Simulation summary

1. Al3GaP3Sb (Cm): r2SCAN+SOC calculated lowest direct bandgap 0.607 eV
2. SnZr2S5Te (P1): r2SCAN+D3(BJ) calculated lowest direct bandgap 0.951 eV